DFT results

crystal	symmetry	system	theory	remark	¹⁷O quadrupolar coupling constant C_Q [MHz]
polar orthorhombic hafnia	#29	complex of a substitutional Ti impurity at the Hf site and an O interstitial (Ti_Hf–O_i), charge +1, spin 1/2, about C1 symmetry, nucleus: O with 1 Ti at 2.04 Å and 2 Hf at 2.04 to 2.17 Å, 2.43 Å from the atom with the most spin	PBEsol on HSE06 geometries	this charge is never the stable one; the electron may be partly the host's own; the sign means little, as η is near 1	-1.34